Computed values

Al2 As5 Cu1 Si2 [P1]
functional: DFT (r2SCAN)
modulus of rigidity: 49 GPa
elastic modulus (E): 121 GPa

I2 Nb1 Se2 [C2/m]
functional: r²SCAN+D4
net magnetic moment μ: 0.0 Bohr magnetons per atom

NiPtO3 [C2/m]
functional: r²SCAN+U
thermal-conductivity-weighted median phonon mean free path Λ50 at 300 K (Boltzmann transport, r2SCAN with Hubbard U): 40.9 nm
4-phonon to total scattering rate ratio τ_4ph⁻¹/τ_tot⁻¹ for heat-carrying modes (phonon BTE, r2SCAN+U, 300 K): 7.8 %

Cs4GaAlSb2Te2 [C2], temperature: 300
functional: DFT (r2SCAN)
largest principal value of the r2SCAN BTE lattice thermal conductivity tensor at 300 K: 1.03 W/m-K
isotope-pure κph at T = 300 K, averaged over directions (BTE, r2SCAN): 0.62 W/m-K
four-phonon scattering rate of heat-carrying phonons normalized to their total rate at 300 K (Boltzmann equation, r2SCAN functional): 11.0 %
mean free path above which phonons carry half of the heat at 300 K (Boltzmann transport, r²SCAN): 20.7 nm
r2SCAN-BTE κl ∥ a at 300 K: 0.37 W/m-K
r2SCAN lattice thermal conductivity κL in the b direction at 300 K from the phonon Boltzmann equation: 1.03 W/m-K

CuPt-type InGaP2
functional: DFT (r2SCAN)
volume per atom: 23 Å³ per atom

RhPO4 [Cmcm]
functional: DFT (r2SCAN)
modulus of rigidity: 82 GPa
elastic modulus (E): 206 GPa

Bi28 Rb4 Sn11 Sr28 [P23]
functional: r²SCAN+rVV10
volume per atom: 39 Å³ per atom

Pa1 Ti1 U1 [P-3m1]
functional: DFT (r2SCAN)
density: 14.29 g/cc
E_coh: 5.53 eV/atom
Fermi-level density of states: 0.931 per eV per atom